{"compound": "hexagonal Zr3MgC2", "space_group": "P63/mmc", "system": "neutral C self-interstitial (C_{i}), 36-atom host supercell", "method": "r²SCAN", "density of states within about 0.4 eV of the Fermi level [states/eV per atom]": 0.474}
{"compound": "tetragonal ordered CaIn0.5Ga0.5N", "space_group": "P4mm", "system": "neutral H interstitial defect (H_{i}), 24-atom host supercell", "method": "HISS", "remark": "doubtful", "density of states within about 0.4 eV of the Fermi level [states/eV per atom]": 0.069}
{"compound": "HfNbN2", "space_group": "P-6m2", "system": "C substituting for N (next to 3 Hf and 3 Nb), 1 in 24", "method": "PBEsol", "density of states within about 0.4 eV of the Fermi level [states/eV per atom]": 0.295}
{"compound": "trigonal Ti2NbSr3O9", "space_group": "P-3m1", "system": "neutral Ti antisite on the Sr site (Ti_{Sr}) (site 2 of 2), 30-atom host supercell", "method": "LDA", "density of states within about 0.4 eV of the Fermi level [states/eV per atom]": 0.262}
{"compound": "tetragonal Al4CuAg3La2", "space_group": "P-4m2", "system": "substitutional Ga on the Al site (Ga_{Al}) (site 2 of 3), with 25% gallium", "method": "HSE06", "density of states within about 0.4 eV of the Fermi level [states/eV per atom]": 0.506}
{"compound": "trigonal Al9Cu2Ni2Pt2", "space_group": "P3m1", "system": "neutral Pt vacancy (V_{Pt}) (site 1 of 2), 45-atom host supercell", "method": "HSE06", "density of states within about 0.4 eV of the Fermi level [states/eV per atom]": 0.160}
{"compound": "monoclinic YSc2CBi", "space_group": "P2/m", "system": "substitutional Ge on the Bi site (Ge_{Bi}), 1 in every 6 substituted", "method": "r²SCAN", "density of states within about 0.4 eV of the Fermi level [states/eV per atom]": 0.671}
{"compound": "CuAl2-type NiTa2", "method": "r²SCAN+SOC", "density of states within about 0.4 eV of the Fermi level [states/eV per atom]": 0.828}